Calculated properties

the gas-phase dissociation MoH(CO)5⁻ → MoH(CO)4⁻ + CO by ωB97M-V//ωB97X-D3(BJ) (remark: not checked against measurements) => dissociation energy at 0 K 1.55 eV
ligand-exchange reaction [Cu(H₂O)₄]⁺ + C₃H₄N₂ → [Cu(C₃H₄N₂)(H₂O)₂]⁺ + 2 H₂O in aqueous solution, ligand, in any protonation state: imidazole by LC-ωPBE-D3(BJ)/SMD//B3LYP-D4 with no outer waters (remark: the same calculation in ωB97M-V/SMD missed its lab check; the method's mean absolute error on like measurements is 8.8 log units) => log K for binding at 25 °C 9.2